Computed values

Within r2SCAN meta-GGA, Mn3 Sn2 Tc3 [Amm2] (remark: the magnetic order is undecided) is found to have a total magnetic moment per atom of 0.00 μB per atom. Within r²SCAN+U, La11 O36 V12 [P1] is found to have a B_0 of 176 GPa. In1 Sc1 Se4 Zn1 [P2_1/m] was studied in r²SCAN+rVV10, where its enthalpy of formation equals -1.18 eV atom⁻¹. H2 Mn3 O4 [I2_13] was studied in r²SCAN+U, where its enthalpy of formation equals -1.60 eV atom⁻¹. B1 Fe1 Se3 [R-3] was studied in r²SCAN+rVV10, where its enthalpy of formation equals -0.23 eV atom⁻¹. B21 Ca3 F6 Li5 Rb1 [P4/mmm] was studied in r²SCAN+rVV10, where its shear modulus equals 63 GPa and its Young modulus equals 156 GPa. The (100) surface of beta-cristobalite SiO2 [I-42d] was studied in r2SCAN meta-GGA, where its surface formation energy equals 1.34 J/m². Experimentally, SiO2 (amorphous) has a mean surface energy of 0.259 J/m² (296 K, heat of solution). Within r2SCAN meta-GGA, Lu4 O5 [I4cm] is found to have a computed minimum direct energy gap of 0.84 eV. Within r²SCAN+rVV10, the (20-23) face of NiAs-type MgTe is found to have a surface formation energy of 0.56 J/m². F4 Na1 Rh1 [Pnna] was studied in r2SCAN meta-GGA, where its computed bandgap equals 1.18 eV. Within derived from r²SCAN and from diffusion Monte Carlo on cohesion (with LDA's fixed nodes), O5 Y2 Zr1 [Pnma] is found to have a volumetric cohesive energy E_coh/V calculated with diffusion QMC of 0.635 eV/Å³. Within derived from diffusion Monte Carlo on cohesion (with LDA's fixed nodes) and from the RPA on formation and cohesion (on r²SCAN's orbitals), Al3 B1 C3 [P6_3/mmc] is found to have a RPA underbinding in the cohesive energy of 0.35 eV atom⁻¹.